{"formula": "Pt5Pd3Se8", "sg": "P1", "xc": "GGA-PBEsol", "formation energy per atom [eV atom⁻¹]": -0.30}
{"formula": "ordered Hf0.5Zr0.5Se0.5S2.5", "case": "sheet", "xc": "DFT-LDA", "formation energy per atom [eV atom⁻¹]": -1.34}
{"formula": "L12 Fe3Ni", "sg": "Pm-3m", "xc": "WC", "remark": "doubtful: it includes the strain energy of another functional's geometry", "formation energy per atom [eV atom⁻¹]": 0.06}
{"formula": "Al3GaSc2N6", "sg": "C2/m", "xc": "r²SCAN", "remark": "doubtful: it includes the strain energy of another functional's geometry", "formation energy per atom [eV atom⁻¹]": -1.37}
{"formula": "L10 PtNi", "xc": "GGA-PBEsol", "formation energy per atom [eV atom⁻¹]": -0.09, "experiment": "Pt0.5Ni0.5 (alloy, Fm-3m): formation enthalpy = -9.264 kJ/mol, or -0.09601 eV/atom (298 K, solid solution, from solid Pt and Ni)"}
{"formula": "Cs2PbSnBr3Cl3", "sg": "Cmmm", "xc": "GGA-PBEsol", "formation energy per atom [eV atom⁻¹]": -1.45}
{"formula": "ordered Hf0.5Zr0.5C", "sg": "P4/mmm", "xc": "GGA-PBE", "formation energy per atom [eV atom⁻¹]": -0.97}
{"formula": "ordered Cd0.5Mg0.25Zn0.25Se0.375Te0.625", "sg": "Pm", "xc": "GGA-PBE", "remark": "doubtful: it includes the strain energy of another functional's geometry", "formation energy per atom [eV atom⁻¹]": -0.61}